Calculated properties

We ran DFT-HSE06 on Cu on the Y site in cubic O3Y2 (charge -1, spin 1/2, on the Y site with 6 O at a mean 2.28 Å, about C1 symmetry, nucleus: Y with 6 O at 2.24 to 2.33 Å, 3.57 Å from the atom with the most spin) (remark: hardly checked against measurements for such a metal; the isotropic part lacks core polarization) and found that its ⁸⁹Y principal hyperfine coupling constant (smallest in magnitude) is -0.78 MHz, its yttrium-89 principal hyperfine coupling of intermediate magnitude is -0.90 MHz and its largest-magnitude principal component of A(⁸⁹Y) is -1.37 MHz.